cubic Nb (space group Im-3m), hafnium diffusion by exchange with a vacancy, replacing niobium, with a niobium-site vacancy as its partner
functional: PBEsol on r2SCAN geometries
remark: the same calculation in r2SCAN missed its lab check on differences between solutes
activation energy for diffusion including vacancy formation, thermal equilibrium vacancies: 3.15 eV
activation energy of diffusion at a fixed vacancy concentration: 0.29 eV

cubic RuSi (space group Pm-3m), chromium diffusion by exchange with a vacancy, Si sublattice, paired with V_Si, rich limits at the elemental references or the onset of spontaneous vacancy formation, other compounds not considered
functional: optB86b-vdW on r2SCAN geometries
remark: the same calculation in r2SCAN missed its lab check; diffusion in real samples may be far faster
activation energy for diffusion including vacancy formation in the ruthenium-rich limit: 3.59 eV
activation energy for diffusion including vacancy formation in the silicon-rich limit: 4.19 eV

hexagonal WC (space group P-6m2), iron diffusion by exchange with a vacancy, W sublattice, paired with V_W, rich limits at the elemental references or the onset of spontaneous vacancy formation, other compounds not considered
functional: PBEsol on r2SCAN geometries
remark: the same calculation in r2SCAN missed its lab check; diffusion in real samples may be far faster
activation energy for diffusion including vacancy formation in the tungsten-rich limit: 10.37 eV
activation energy for diffusion including vacancy formation in the carbon-rich limit: 9.88 eV

cubic Mo<sub>3</sub>Si (space group Pm-3n), chromium diffusion by exchange with a vacancy, Mo sublattice, paired with V_Mo, rich limits at the elemental references or the onset of spontaneous vacancy formation, other compounds not considered
functional: PBEsol on r2SCAN geometries
remark: the same calculation in r2SCAN missed its lab check; diffusion in real samples may be far faster
activation energy for diffusion including vacancy formation in the molybdenum-rich limit: 5.02 eV
activation energy for diffusion including vacancy formation in the silicon-rich limit: 4.53 eV

hexagonal Ta<sub>2</sub>AlC (space group P6<sub>3</sub>/mmc), gold diffusion by exchange with a vacancy, replacing aluminum, with an aluminum-site vacancy as its partner
functional: RPBE on r2SCAN geometries
remark: the same calculation in r2SCAN missed its lab check; diffusion in real samples may be far faster
diffusion activation energy at the equilibrium vacancy concentration, bulk Al reference: 3.41 eV

Al3Sc (space group Pm-3m), Sb migration by the vacancy mechanism, on Al's site, paired with a vacancy of Al, rich limits set by the pure elements or spontaneous vacancies, ignoring other compounds
functional: RPBE on r2SCAN geometries
remark: the same calculation in r2SCAN missed its lab check; diffusion in real samples may be far faster
activation energy for diffusion including vacancy formation in the aluminum-rich limit: 1.95 eV
activation energy for diffusion including vacancy formation in the scandium-rich limit: 1.37 eV

cubic RuTi (space group Pm-3m), tin diffusion by exchange with a vacancy, Ru sublattice, paired with V_Ru, rich limits at the elemental references or the onset of spontaneous vacancy formation, other compounds not considered
functional: optB86b-vdW on r2SCAN geometries
remark: the same calculation in r2SCAN missed its lab check; a structure wasn't relaxed in its final electronic state; an upper bound; diffusion in real samples may be far faster
activation energy for diffusion including vacancy formation in the ruthenium-rich limit: 6.56 eV
activation energy for diffusion including vacancy formation in the titanium-rich limit: 5.04 eV

hexagonal Hf (space group P6<sub>3</sub>/mmc), rhodium diffusion by exchange with a vacancy, replacing hafnium, with a hafnium-site vacancy as its partner
functional: RPBE on r2SCAN geometries
remark: the same calculation in r2SCAN missed its lab check on differences between solutes
activation energy for diffusion including vacancy formation, thermal equilibrium vacancies: 2.81 eV
activation energy of diffusion at a fixed vacancy concentration: 0.56 eV

orthorhombic TiSi (space group Pnma), niobium diffusion by exchange with a vacancy, replacing titanium, paired with a titanium vacancy, axes b < c < a, rich limits from the pure elements or spontaneous vacancy formation, competing compounds not considered
functional: PBEsol on r2SCAN geometries
remark: the same calculation in r2SCAN missed its lab check; diffusion in real samples may be far faster
activation energy for diffusion including vacancy formation in the titanium-rich limit: 7.22 eV
activation energy for diffusion including vacancy formation in the silicon-rich limit: 5.51 eV

tetragonal NbAl<sub>3</sub> (space group I4/mmm), antimony diffusion by exchange with a vacancy, Al sublattice, paired with V_Al, rich limits at the elemental references or the onset of spontaneous vacancy formation, other compounds not considered
functional: RPBE on r2SCAN geometries
remark: the same calculation in r2SCAN missed its lab check; diffusion in real samples may be far faster
activation energy for diffusion including vacancy formation in the niobium-rich limit: 1.82 eV
activation energy for diffusion including vacancy formation in the aluminum-rich limit: 2.38 eV

hexagonal HfB<sub>2</sub> (space group P6/mmm), yttrium diffusion by exchange with a vacancy, Hf sublattice, paired with V_Hf, rich limits at the elemental references or the onset of spontaneous vacancy formation, other compounds not considered
functional: r2SCAN
remark: this method missed its lab check; may not be converged with the cell's size; diffusion in real samples may be far faster
activation energy for diffusion including vacancy formation in the hafnium-rich limit: 11.33 eV
activation energy for diffusion including vacancy formation in the boron-rich limit: 8.12 eV

TiSi2 (space group Fddd), Be migration by the vacancy mechanism, on Si's site, paired with a vacancy of Si, axes a < b < c, rich limits set by the pure elements or spontaneous vacancies, ignoring other compounds
functional: PBEsol on r2SCAN geometries
remark: the same calculation in r2SCAN missed its lab check; diffusion in real samples may be far faster
activation energy for diffusion including vacancy formation in the titanium-rich limit: 2.58 eV
activation energy for diffusion including vacancy formation in the silicon-rich limit: 3.59 eV